First-principles data

rVV10 predicts that ZrSeS4 (#10) (remark: doubtful) has a directional harmonic mean hole mass ⟨1/mh*⟩⁻¹ of 0.812 m0. MS-B86bl gives NaRb2AsBr2Cl4 (#139) (remark: doubtful) a directional harmonic mean hole mass ⟨1/mh*⟩⁻¹ of 2.704 m0. PBEsol gives SnLi2Rb2O4 (#12) a directional harmonic mean hole mass ⟨1/mh*⟩⁻¹ of 1.955 m0, a G_Hill of 38.67 GPa, a VRH-averaged elastic modulus E of 97.87 GPa, a polycrystalline Poisson's ratio ν (Hill average) of 0.265 and a polycrystalline longitudinal elastic wave velocity vl of 4.906 km s⁻¹. GAM gives ZnCdCs2F6 (#225) (remark: doubtful) a directional harmonic mean hole mass ⟨1/mh*⟩⁻¹ of 1.287 m0. PBEsol+D3(BJ) gives Cu2BeCl4 (#121) a directional harmonic mean hole mass ⟨1/mh*⟩⁻¹ of 2.252 m0. r2SCAN predicts that LiYTe2 (R-3m) has a directional harmonic mean hole mass ⟨1/mh*⟩⁻¹ of 0.547 m0. r2SCAN gives gallium niobate (#119) a directional harmonic mean hole mass ⟨1/mh*⟩⁻¹ of 1.275 m0. SG4 predicts that Al2CdZn3P2N8 (#1) has a directional harmonic mean hole mass ⟨1/mh*⟩⁻¹ of 1.105 m0. r2SCAN predicts that HgAg2GeS2Se2 (#42) (remark: doubtful: the gap is so narrow that the bands may be inverted) has a directional harmonic mean hole mass ⟨1/mh*⟩⁻¹ of 0.140 m0. r2SCAN predicts that HfTl2Cl2Br4 (#12) (remark: doubtful) has a directional harmonic mean hole mass ⟨1/mh*⟩⁻¹ of 1.020 m0. rMGGAC predicts that SrRhO6I (P312) (remark: doubtful) has a directional harmonic mean hole mass ⟨1/mh*⟩⁻¹ of 4.198 m0. r2SCAN+D4 predicts that Ca2MgSbBi (#36) has a directional harmonic mean hole mass ⟨1/mh*⟩⁻¹ of 0.214 m0. r2SCAN predicts that AlInSe2 (#62) has a directional harmonic mean hole mass ⟨1/mh*⟩⁻¹ of 1.204 m0. PBEsol predicts that Ta2K3PO9 (#164) (remark: doubtful) has a directional harmonic mean hole mass ⟨1/mh*⟩⁻¹ of 1.343 m0. GAM gives PtPdNa4Se4 (#8) a directional harmonic mean hole mass ⟨1/mh*⟩⁻¹ of 1.126 m0. PBEsol predicts that RbKGeAs2 (#46) has a directional harmonic mean hole mass ⟨1/mh*⟩⁻¹ of 0.877 m0, a G_Hill of 9.18 GPa, a VRH-averaged elastic modulus E of 23.99 GPa, a highest Gamma-point phonon wavenumber of the calculated cell of 269.8 1/cm, a mixing enthalpy with respect to Ibam Rb2GeAs2 and Ibam K2GeAs2 of 2.626 meV/atom and a polycrystalline Poisson's ratio ν (Hill average) of 0.306. PBEsol gives SrGeP2 (#122) a directional harmonic mean hole mass ⟨1/mh*⟩⁻¹ of 0.298 m0, a G_Hill of 15.50 GPa, a VRH-averaged elastic modulus E of 42.30 GPa, a C11 of 123.3 GPa and a C12 of 54.22 GPa. EV93 gives Al2In2P3Sb (#25) (remark: doubtful) a directional harmonic mean hole mass ⟨1/mh*⟩⁻¹ of 0.364 m0. BEEF-vdW gives CdCa3BaTe5 (#8) a directional harmonic mean hole mass ⟨1/mh*⟩⁻¹ of 0.417 m0. LDA predicts that CdPb2O2ICl (#8) has a directional harmonic mean hole mass ⟨1/mh*⟩⁻¹ of 1.258 m0, a G_Hill of 14.12 GPa, a VRH-averaged elastic modulus E of 36.59 GPa, a highest Gamma-point phonon wavenumber of the calculated cell of 457.4 1/cm, a mixing enthalpy with respect to C2/m Pb2CdO2Cl2 and C2/m Pb2CdO2I2 of 13.19 meV/atom and a polycrystalline Poisson's ratio ν (Hill average) of 0.296. r2SCAN predicts that barium gallate (#227) has a directional harmonic mean hole mass ⟨1/mh*⟩⁻¹ of 1.852 m0 and a highest Gamma-point phonon wavenumber of the calculated cell of 709.2 1/cm. PBEsol+D3 predicts that CaBa3H4N4 (#107) (remark: doubtful) has a directional harmonic mean hole mass ⟨1/mh*⟩⁻¹ of 0.810 m0. HSE06 gives InKFr2H2F4 (#139) (remark: doubtful) a directional harmonic mean hole mass ⟨1/mh*⟩⁻¹ of 4.618 m0. r2SCAN+rVV10 predicts that ZnInAlSe4 (I-4) has a directional harmonic mean hole mass ⟨1/mh*⟩⁻¹ of 0.370 m0. PBEsol predicts that Cu2CdTiS2Se2 (Fmm2) (remark: doubtful) has a directional harmonic mean hole mass ⟨1/mh*⟩⁻¹ of 0.819 m0. OFR2 predicts that AlIrHfCa (#216) (remark: doubtful) has a directional harmonic mean hole mass ⟨1/mh*⟩⁻¹ of 0.687 m0. r2SCAN+D3(BJ) predicts that Si3GeS4Se4 (P1) (remark: doubtful) has a directional harmonic mean hole mass ⟨1/mh*⟩⁻¹ of 1.896 m0. PBEsol predicts that Ca2Mg4Te3S3 (C2/m) has a directional harmonic mean hole mass ⟨1/mh*⟩⁻¹ of 0.390 m0, a G_Hill of 26.94 GPa, a VRH-averaged elastic modulus E of 66.92 GPa, a highest Gamma-point phonon wavenumber of the calculated cell of 320.3 1/cm, a mixing enthalpy with respect to P-3m1 CaMg2S3 and P-3m1 CaMg2Te3 of 86.23 meV/atom and a polycrystalline Poisson's ratio ν (Hill average) of 0.242. GAM predicts that sodium gallium hydride (#216) has a directional harmonic mean hole mass ⟨1/mh*⟩⁻¹ of 0.932 m0. LDA predicts that Zn2Cd2S3Se (#160) has a directional harmonic mean hole mass ⟨1/mh*⟩⁻¹ of 0.279 m0, a G_Hill of 23.96 GPa, a VRH-averaged elastic modulus E of 64.50 GPa, a C11 of 105.3 GPa and a C12 of 50.94 GPa. PBEsol predicts that ZnHgCdMg2Se5 (#8) has a directional harmonic mean hole mass ⟨1/mh*⟩⁻¹ of 0.261 m0, a G_Hill of 16.65 GPa, a VRH-averaged elastic modulus E of 45.11 GPa, a polycrystalline Poisson's ratio ν (Hill average) of 0.355 and a polycrystalline longitudinal elastic wave velocity vl of 3.768 km s⁻¹. AM05 predicts that CdZn3Se2Te2 (Cm) has a directional harmonic mean hole mass ⟨1/mh*⟩⁻¹ of 0.198 m0.